With r²SCAN+U, we obtain for a (0 0 1)-oriented surface of Cd<sub>2</sub>CoTeO<sub>6</sub> (P2<sub>1</sub>/c, monoclinic) (on: cation) an adsorption energy E<sub>ads</sub> of H<sub>2</sub>O on a surface metal or metalloid cation of -1.13 eV, an adsorption energy E<sub>ads</sub> of NH<sub>3</sub> on a surface metal or metalloid cation of -1.21 eV and an E<sub>ads</sub>(H<sub>2</sub>O) − E<sub>ads</sub>(NH<sub>3</sub>) on a metal or metalloid ion of 0.08 eV.
Calculations on a (0 0 1)-oriented surface of Ba<sub>4</sub>Pb<sub>2</sub>CuTi<sub>4</sub>TaNb<sub>2</sub>O<sub>22</sub> (P4/mmm, tetragonal) (on: cation) with DFT-r2SCAN yield an adsorption energy E<sub>ads</sub> of H<sub>2</sub>O on a surface metal or metalloid cation of -0.91 eV, an adsorption energy E<sub>ads</sub> of NH<sub>3</sub> on a surface metal or metalloid cation of -1.17 eV and an E<sub>ads</sub>(H<sub>2</sub>O) − E<sub>ads</sub>(NH<sub>3</sub>) on a metal or metalloid ion of 0.26 eV.
With DFT-r2SCAN, we obtain for a (0 0 1)-oriented surface of niobium pentoxide (P4/n, tetragonal) (on: cation) an adsorption energy E<sub>ads</sub> of H<sub>2</sub>O on a surface metal or metalloid cation of -0.72 eV, an adsorption energy E<sub>ads</sub> of NH<sub>3</sub> on a surface metal or metalloid cation of -0.83 eV and an E<sub>ads</sub>(H<sub>2</sub>O) − E<sub>ads</sub>(NH<sub>3</sub>) on a metal or metalloid ion of 0.11 eV.
With r²SCAN+U, we obtain for a (1 0 0)-oriented surface of AgFeW<sub>2</sub>O<sub>8</sub> (P2/c, monoclinic) (on: cation) an adsorption energy E<sub>ads</sub> of H<sub>2</sub>O on a surface metal or metalloid cation of -0.82 eV, an adsorption energy E<sub>ads</sub> of NH<sub>3</sub> on a surface metal or metalloid cation of -1.08 eV and an E<sub>ads</sub>(H<sub>2</sub>O) − E<sub>ads</sub>(NH<sub>3</sub>) on a metal or metalloid ion of 0.26 eV.